Calculated properties

Task: estimate the r²SCAN result for Cu$_{3}$MoS$_{4}$ [P$\bar{4}$3m, no. 215].
Answer: net magnetic moment μ 0.12 μB per atom

Q: What does r²SCAN give for Y$_{2}$Al [P6$_{3}$/mmc, no. 194]?
A: The net magnetic moment μ is 0.24 μB per atom.